LAK + Landauer transport run on the (42-61) twin boundary in WC-type TaN (remark: the same calculation in r2SCAN missed its lab check on pure metals' clean boundaries; sensitive to the cell, as the crystal has few channels) finished: RA product = 165 fΩ m², 1 − T̄ (T̄ = mean electron transmission probability) = 82.5 %, specific Landauer conductance (per unit area) = 0.005007 ×10¹⁵ S/m²
PBEsol + Landauer transport run on fcc Cu(111) / L12 Ni3Si(111) junction, listed from the bottom up, matched at 4:1 surface cells, strained by up to 1.6%, close-packed rows parallel (remark: the same calculation in r2SCAN missed its lab check on sharp joins of pure metals; an idealized interface) finished: RA product = 7.99 fΩ m², electron reflection coefficient R (mean), bottom Cu side incidence = 91.2 %, mean electron reflection probability, upper Ni₃Si side = 65.8 %, specific Landauer conductance (per unit area) = 0.09827 ×10¹⁵ S/m²
r2SCAN + Landauer transport run on symmetric tilt grain boundary (1 1 12)[11̄0] of C11b-type WSi₂ (remark: this method missed its lab check on pure metals' clean boundaries; sensitive to the cell, as the crystal has few channels; may not be converged) finished: RA product = 13.1 fΩ m², 1 − T̄ (T̄ = mean electron transmission probability) = 65.7 %, specific Landauer conductance (per unit area) = 0.05029 ×10¹⁵ S/m²
LAK + Landauer transport run on Σ11 (332)[1-10] symmetric tilt grain boundary in rock-salt TiC (remark: the same calculation in r2SCAN missed its lab check on pure metals' clean boundaries) finished: RA product = 10.9 fΩ m², 1 − T̄ (T̄ = mean electron transmission probability) = 78.5 %, specific Landauer conductance (per unit area) = 0.07213 ×10¹⁵ S/m²
LAK + Landauer transport run on the Σ3 (77-5)/(-1 -1 11)[1-10] asymmetric tilt grain boundary in fcc Ag (remark: the same calculation in r2SCAN missed its lab check; may depend on the cell's size) finished: RA product = 0.108 fΩ m², average electron reflection coefficient, incident from the (775̄) grain = 9.02 %, average electron reflection coefficient, incident from the (1̄ 1̄ 11) grain = 8.09 %, specific Landauer conductance (per unit area) = 0.7910 ×10¹⁵ S/m²
r2SCAN + Landauer transport run on the Σ97 (5 5 12)[1-10] symmetric tilt grain boundary in bcc Ta (remark: this method missed its lab check; may depend on the cell's size) finished: RA product = 0.650 fΩ m², 1 − T̄ (T̄ = mean electron transmission probability) = 53.0 %, specific Landauer conductance (per unit area) = 0.8150 ×10¹⁵ S/m²
PBEsol + Landauer transport run on (314̄3) twin grain boundary in WC-structured MoP (remark: the same calculation in r2SCAN missed its lab check on pure metals' clean boundaries) finished: RA product = 1.84 fΩ m², 1 − T̄ (T̄ = mean electron transmission probability) = 55.9 %, specific Landauer conductance (per unit area) = 0.3034 ×10¹⁵ S/m²
PBEsol + Landauer transport run on (112̄5) twin boundary in WC (remark: the same calculation in r2SCAN missed its lab check on pure metals' clean boundaries) finished: RA product = 6.32 fΩ m², 1 − T̄ (T̄ = mean electron transmission probability) = 63.3 %, specific Landauer conductance (per unit area) = 0.1002 ×10¹⁵ S/m²